formula; symmetry; theory; electron effective mass m* [mₑ]
K2LiGaSb2; Ibam, orthorhombic; r2SCAN+rVV10; 0.89